{"formula": "lithium bromide (LiBr)", "sg": "P6_3/mmc", "xc": "DFT (r2SCAN)", "ΔEf [eV per atom]": -1.82, "observed": "LiBr (Fm-3m): formation enthalpy -350.2 kJ/mol (298 K)"}
{"formula": "diaspore (HAlO2)", "sg": "Pnma", "xc": "DFT-PBE", "ΔEf [eV per atom]": -2.33, "observed": "formation enthalpy -999 kJ/mol (diaspore, 298 K)"}
{"formula": "NaCuO", "sg": "I4/mmm", "xc": "RPBE", "remark": "doubtful: it includes the strain energy of another functional's geometry", "ΔEf [eV per atom]": -0.96}
{"formula": "Dy4MnAl12", "sg": "Im-3m", "xc": "DFT-PBE", "ΔEf [eV per atom]": -0.42}